Simulation summary

Formula & Case & Method & Remark & Result \\
\hline
pair of neutral Co and Pt atoms in vacuum & lowest electronic state found & scalar-relativistic r2SCAN & - & energy of the HOMO with the atoms 0.35 Å apart -4.75 eV; energy of the HOMO with the atoms 0.4 Å apart -5.28 eV; energy of the HOMO with the atoms 0.45 Å apart -5.29 eV; energy of the HOMO with the atoms 0.5 Å apart -5.20 eV; energy of the HOMO with the atoms 0.6 Å apart -4.77 eV; energy of the HOMO with the atoms 0.7 Å apart -4.70 eV \\
non-crystalline SiO2 with 4.1 surface OH groups per square nanometer & tetrakis(dimethylamido)hafnium adsorbed on a full inhibitor layer of butyltrihydroxysilane (bound by Si(nBu)(OH)3 + H* → SiC4H11O2* + H2O; 2.8 per nm²), less one molecule per cell,, 1.45 nm² cell & optB88-vdW//r2SCAN+rVV10 & not checked against measurements; a better pose may have been missed; one patch of a glass that a learned potential made; the slab has a lower form & molecular ΔE_ads (negative for binding) -1.26 eV \\
nitrided SiO2 on Si(001) & Si atom (bonded to 1 H at 1.49 Å and 3 Si at 2.33 to 2.36 Å; 0.6 Å into the Si from the interface) in a stack & r2SCAN ΔSCF on HSE06 geometries & atoms' shifts narrowly missed their lab check; one small model of the interface; the frozen core made Si's shifts 12% too large in test molecules & Si 2p chemical shift from the average binding energy in the bulk-like region of the elemental Si 0.18 eV \\
Si4O5N2/Si(001) stack & Si atom (bonded to 1 O at 1.65 Å and 3 Si at 2.34 to 2.38 Å; 5.0 Å from the defect's centre; 2.3 Å into the Si from the interface) at interstitial H (charge 0; spin moment 1 μB; 0.4 Å into the Si from the interface) in a stack & PBEsol ΔSCF on HSE06 geometries & atoms' shifts narrowly missed their lab check; one small model of the interface; the frozen core made Si's shifts 12% too large in test molecules & Si 2p initial-state shift referenced to the same atom without the defect -0.01 eV; final-state component of the Si 2p CLS vs. the same atom in the defect-free cell -0.01 eV \\
SiCl4 on beta-Si3N4 (10-10) having 4.5 NH2/nm² plus 4.5 NH/nm² & coverage 0.76 per nm², intact & r2SCAN+rVV10 & not checked against measurements & electronic adsorption energy ΔE_ads, exothermic negative -0.84 eV \\
wurtzite aluminum nitride & V_{Al}–Hf_{Al}, in its lowest form at each charge & HSE06 & not checked against measurements & acceptor ionization energy (0/1-) 1.99 eV; d(E_T − E_V)/dp, 0/-1 level -1 meV/GPa; rate of change with pressure of E_C − E_T for the (0/-1) level 44 meV/GPa \\
second intermediate in the aqueous cleavage of the Si-O bond of Si(OSiH3)2Cl-OSiH3 (a cluster model of SiO2) by water (helped by H3PO4) & 3 further explicit waters, etchant at 1 mol/L, associative path; at this point: adduct & ωB97M-V/SMD//B3LYP-D4 & - & Wiberg bond index of the Si–O bond to the leaving group 0.55; IAO charge on the central Si atom 1.79 e; IAO charge on the leaving O -0.99 e \\
anatase TiO2 co-doped with 2 Al and 1 Mo on Ti sites per 16 formula units & lowest arrangement found, stress-free, space group P-4m2, the ideal anatase cell's axes a ≤ b, single domain at 0 K and fixed strain & PBEsol & the same calculation in r2SCAN+rVV10 missed its lab check & average static permittivity ⟨ε_s⟩ 40.4; total (electronic + ionic) dielectric constant along a 47.3; static ε_r along b 47.3; total (ionic + electronic) dielectric constant in the c direction 26.8 \\